Computed values

When the Fe_Ga-Beᵢ associate in GaN (gallium nitride) (charge +1, spin 2, about Cs symmetry, nucleus: Ga with 4 N at 1.94 to 1.95 Å, 2.9 Å from the atom with the most spin) is calculated with HSE06 (remark: the isotropic part lacks core polarization), the principal value of A(⁶⁹Ga) closest to zero is 5.89 MHz, the middle principal value of A(⁶⁹Ga) by magnitude is 7.13 MHz and the gallium-69 hyperfine parameter along the principal axis of strongest coupling is 9.07 MHz.